Simulation summary

r2SCAN run on AlN, layered hexagonal, buckling suppressed by constraint, Gd dopant on 8.33% of cation sites, pinned to the wurtzite polymorph's (0001) surface mesh, biaxial in-plane strain of +3%, cation disorder from a single Al44Gd4N48 SQS (remark: not checked against measurements) finished: lattice constant a = 3.268 Å, c-axis lattice constant = 4.403 Å
RPBE//rev-vdW-DF2 run on transfer of one oxygen atom from adsorbed MoO(NH2) to the Mo/N-terminated β-Mo2N(001) surface to leave adsorbed Mo(NH2) finished: transition-state energy relative to the adsorbed reactant = 1.79 eV
transition-state theory on r2SCAN+rVV10 run on Si(110) slab with one H adsorbed on each Si atom of the top layer, reaction Si-H* + SnCl4 → Si-SnCl3* + HCl, 1.25 nm² supercell, gas pressure 10 Pa (remark: this method missed its lab check on sticking probabilities; with estimated vibrations) finished: log10 A (s⁻¹), reaction from the adsorbed state, 250 °C = 12.1, log10 of the rate constant from the adsorbed state in s⁻¹ at 250 °C = -5.0
PBEsol on HSE06 geometries run on BN (space group F-43m, #216), complex of a N vacancy defect and a B vacancy defect (VN–VB), charge +1, spin 1/2, about Cs symmetry, nucleus: N with 3 B at 1.47 to 1.50 Å, 2.74 Å from the atom with the most spin, mean of 2 alike finished: isotropic part of the nitrogen-14 hyperfine tensor = 12.4 MHz, nitrogen-14 anisotropic hyperfine parameter (A∥ − a)/2 = 6.70 MHz, e²Qq/h (¹⁴N) = -1.68 MHz, spin density integrated over the atom's Voronoi cell = 0.131 electrons
HSE06-D3(BJ)//r2SCAN+rVV10 run on otherwise H-saturated Ge(001)(2×1), reaction SiH4(g) → SiH3* + H* (dissociative adsorption; SiH3 goes to the Ge atom and H to the Sn atom) at the two atoms of one dimer (bare Ge and bare Sn), 2.56 nm² simulation cell (remark: not checked against measurements) finished: E_ads before reaction (negative = bound) = -0.40 eV, reaction energy with the separated reactants as the zero of energy, to the product = -1.44 eV
ωB97M-V//ωB97X-D3(BJ) run on the gas-phase ion-pair formation e⁻ + CHClBr2 → CClBr2⁺ + H⁻ + e⁻ (remark: not checked against measurements) finished: 0 K thermochemical threshold energy = 11.05 eV
CCSD(T)//ωB97X-D3(BJ) run on the gas-phase dissociative electron attachment e⁻ + SiH2FCl → SiH2F + Cl⁻ (remark: not checked against measurements) finished: 0 K thermochemical threshold energy = 1.37 eV
RPBE//rev-vdW-DF2 run on decomposition of surface-bound COH to surface OH and a C adatom on Si-terminated tetragonal WSi2(112) (remark: not checked against measurements; the surface itself rearranges) finished: surface reaction energy ΔE, each adsorbate in its own cell = -1.14 eV
r2SCAN+rVV10 run on clean (111) facet of Cu, (cyclopentadienyl)tris(dimethylamido)hafnium adsorbed on a full inhibitor layer of benzotriazole (bound by benzotriazole → C6H4N3* + ½ H2; 4.7 per nm²), 1.48 nm² periodic slab model finished: shortest Hf–H distance between the molecule and an inhibitor (Hf in the molecule, H in the inhibitor) = 3.23 Å, height of the precursor Hf atom above the topmost heavy atom of the undisturbed layer = 4.0 Å, net molecular charge in the adsorbed state (Bader partitioning) = 0.01 e
r2SCAN on HSE06 geometries run on alpha-quartz SiO2 (space group P3221, #154), complex of the F interstitial and a C substitutional on O (F(i)–C(O)), charge 0, spin 1/2, about C1 symmetry, nucleus: O with 2 Si at 1.61 to 1.62 Å, 3.47 Å from the atom with the most spin finished: ¹⁷O quadrupolar coupling constant C_Q = -5.20 MHz, spin density integrated over the atom's Voronoi cell = 0.006 electrons
LAK on r2SCAN geometries run on a-GaZnO (Ga:Zn = 1:5), O vacancy (charge +1; the missing O was bonded to 2 Ga and 1 Zn; nearest metals Ga at 1.6 Å, Ga at 1.9 Å, Zn at 2.2 Å, Zn at 3.0 Å and Zn at 3.4 Å) (remark: not checked against measurements; a learned potential made the glass; the structure isn't a minimum in HSE06; this form is never the stable one in HSE06) finished: rms EPR linewidth ΔB_rms (whole pattern, In, Ga and H hyperfine structure) = 43.8 mT, standard deviation of the full EPR spectrum due to In, Ga and H hyperfine splittings excluding the largest-contributing nucleus = 9.7 mT, fractional spin participation ratio in a supercell of approximately 150 atoms = 0.069
harmonic transition-state theory on r2SCAN+rVV10//rev-vdW-DF2 run on reaction IrCl3* + Si* → IrCl2* + SiCl* on the Ir(111) surface (remark: the same calculation in rev-vdW-DF2 missed its lab check on barriers; the barrier may be too low, as DFT didn't follow the whole path; a lower minimum lies just before the saddle) finished: common logarithm of the rate constant of the forward reaction in s⁻¹ per site, at 200 °C and unit coverages = 12.1, common logarithm of the rate constant of the forward reaction in s⁻¹ per site, at 300 °C and unit coverages = 12.2, common logarithm of the rate constant of the forward reaction in s⁻¹ per site, at 400 °C and unit coverages = 12.2
ωB97M(2)//PBE0-D3(BJ) run on gas-phase reaction cyclo[C(CH3)CH2CH2CH2CH] → cyclo[C(CH3)CHCH2CHCH] + H2 (remark: the same calculation in ωB97M-V missed its lab check on main-group barriers) finished: enthalpy barrier at 298 K for one step = 249.1 kJ/mol
PBEsol run on MoSi2, step edge parallel to [3-31] between (110) terraces, C11b structure, unreconstructed, one layer high, from the vicinal (3 2 -3) surface with terraces 5.6 Å wide, mean over the Si atoms with 8 neighbours within 3.13 Å finished: outward relaxation perpendicular to the vicinal surface relative to the bulk-terminated position = -0.04 Å, mean signed deviation of bond lengths from their bulk values = -1.1 %
r2SCAN+rVV10 run on α-Al2O3(0001) (hydroxylated, bridging OH: 15.3 nm⁻²), band of the O-H stretch of hydrogen-bonded OH bonded to two Al (the 2nd highest in wavenumber of 3 such; 3 modes per cell) at the reacting site after the step O-H* + MoF6 → O-MoF5* + HF, slab model with a cell area of 1.4 nm² (remark: such values missed their lab check in r2SCAN+rVV10; the product may have lower forms) finished: harmonic freq. (intensity-weighted avg.) = 3767 cm^-1, harmonic frequency ω of the deuterated analog (D for H) = 2742 cm^-1
r2SCAN run on excess fluorine atom in a-Ti37Al27C36, mean over cells, at the highest saddle of the easiest endless path (remark: a learned potential made the glass) finished: distance from F to the nearest host atom = 1.77 Å, coordination number of F = 2
transition-state theory on r2SCAN-D4//PBE0-D3(BJ) run on gas-phase reaction IrHF2 → IrF + HF (remark: not checked against measurements; the saddle lies below the separated products; spin-orbit coupling is treated only roughly) finished: base-10 logarithm of the high-pressure limiting rate constant (in s⁻¹) at 200 °C = -9.9, base-10 logarithm of the high-pressure limiting rate constant (in s⁻¹) at 300 °C = -5.4, base-10 logarithm of the high-pressure limiting rate constant (in s⁻¹) at 400 °C = -2.2
r2SCAN run on bixbyite In2O3 (space group Ia-3, #206), Sn substitutional on In (SnIn), 8a site, CN = 6 (O), d_avg = 2.18 Å finished: tin Bader net charge at a total defect charge of +1 = 2.54 e
RPBE//rev-vdW-DF2 run on the reaction Ru(cymene)(tmm)* + O* → Ru(cymene)* + CH2C(CH2)CH2O* on Ru(0001), cymene: p-cymene, tmm: trimethylenemethane (remark: the path may rise further; only an estimate, as no saddle converged; the top lies below the separated reactants or products) finished: E_act vs. separately adsorbed reactants = -0.05 eV
HSE06-D3(BJ)//r2SCAN+rVV10 with a CCSD(T) cluster correction run on β-Si3N4(0001) (OH: 6.0 nm⁻², NH: 6.0 nm⁻²), etch step (*N)2(*NH)Si(OH) + HF(g) → (*N)(*NH)SiF(OH) + *NH (HF breaking the Si-N back bond (to *N), with a neighbouring group of the surface as the proton's relay), lateral cell size: 1.50 nm² (remark: r2SCAN+rVV10 missed its lab check on barriers; the surface is metastable, as it has a lower form) finished: ΔE‡ relative to the adsorbed reactants = 1.63 eV, transition-state energy relative to the separated reactants = 1.17 eV, ΔE‡_rev (from an intermediate) = 0.95 eV, overall energy barrier (largest rise from any state to a later one) = 1.63 eV
r2SCAN-D4/SMD//B3LYP-D4 with no outer waters run on the aqueous conversion of [Cu(C2H5O7P2)(OH)(H2O)2]²⁻ (square pyramidal, doublet, ligand bound by 2 phosphoryl O, protonated at alcohol O and phosphoryl O) to [Cu(C2H5O7P2)(OH)(H2O)]²⁻ (seesaw, doublet, ligand bound by 2 phosphoryl O, protonated at alcohol O and phosphoryl O), balanced by liquid water; ligand, in any protonation state: 1-hydroxyethane-1,1-diphosphonate (remark: not checked against measurements) finished: standard Gibbs free energy change at 25 °C = 5.9 kJ/mol
rev-vdW-DF2 run on HF on the Al-terminated CuAl2(001) slab (θ phase, initial F adatom density 10.9 per nm²), periodic surface cell of 1.46 square nanometres (remark: this method missed its lab check on clean surfaces; the surface itself rearranges; the layer rearranges into a lower form than its reference; the layer has a lower arrangement that the search missed; the search may have missed a lower arrangement of the layer; may include a further rebuilding of the surface) finished: chemisorption or physisorption energy (negative if bound) = -0.89 eV
HSE06 on r2SCAN geometries run on amorphous multicomponent oxide with In, Ga and Zn cations in a mole ratio of 2:1:2, O atom (bonded to 2 In and 1 Zn; 3.00 Å from the defect) at an O vacancy (charge +2; the missing O was bonded to 1 In, 1 Ga and 1 Zn; nearest metals Zn at 2.3 Å, Ga at 2.7 Å, In at 3.0 Å, In at 3.1 Å and Ga at 3.4 Å) (remark: such values missed their lab check; a learned potential made the glass) finished: NQCC C_Q for ¹⁷O = 5.91 MHz
PBEsol + Boltzmann transport with a constant relaxation time run on MgNi3B2 (space group P6422, #181), r2SCAN-relaxed structure (remark: the same calculation in r2SCAN missed its lab check on Hall coefficients for a constant mean free path; so anisotropic that a polycrystal's value can lie far from the mean) finished: ordinary Hall coefficient R_0 at 295 K in a weak field parallel to a (negative for electron-like carriers) = 22.1 ×10⁻¹⁰ m³/C, R_H (ordinary, B → 0, B ∥ c, T = 295 K, negative if electron-like) = -9.18 ×10⁻¹⁰ m³/C, ordinary Hall effect (OHE) coefficient averaged over orientations at 295 K (weak field, negative for electrons) = 11.7 ×10⁻¹⁰ m³/C